| compound | symmetry | theory | remark | energy of mixing from MgZn5O6 and MgCd5O6 in the Cm structure [meV/atom] |
|---|---|---|---|---|
| MgZnCd4O6 | No. 8 | HSE | doubtful: it includes the strain energy of another functional's geometry | 4.786 |